tetragonal Sr2ZnN2 (#139), +2.25% (001) biaxial strain
functional: vdW-DF-C09
strain energy per atom: 9.198 meV atom⁻¹
average of the two in-plane principal stresses (tension taken as positive): 3.371 GPa